Within PET-OMAD-S+D3(BJ) (machine-learned potential), a 2D slab of Sc6Se3Te2S4 (remark: doubtful: the cell and its end members may not have kept one structure) is found to have an E_mix (reference: Sc2SeTe2 and Sc2SeS2 sheets of the same type) of 30.78 meV atom⁻¹. A sheet of Sc2SeTeS was studied in DFT-PBE (remark: doubtful: it includes the strain energy of another functional's geometry), where its E_mix (reference: Sc2SeTe2 and Sc2SeS2 sheets of the same type) equals 43.38 meV atom⁻¹. Within DFT-PBEsol, a sheet of Sc6Se3TeS5 (remark: doubtful: the cell and its end members may not have kept one structure) is found to have an E_mix (reference: Sc2SeTe2 and Sc2SeS2 sheets of the same type) of 2.294 meV atom⁻¹.